First-principles data

Calculations on [Fe(S2O3)(H2O)5]⁺(aq) (octahedral, sextet, ligand bound by 1 S; ligand, in any protonation state: thiosulfate) with ωB97M-V/SMD//B3LYP-D4 with no outer waters yield a Wiberg index of the iron–sulfur bond to the ligand of 0.74, a minimum Fe–water Wiberg bond order of 0.16 and a greatest Fe–Ow Wiberg index among the water ligands of 0.24.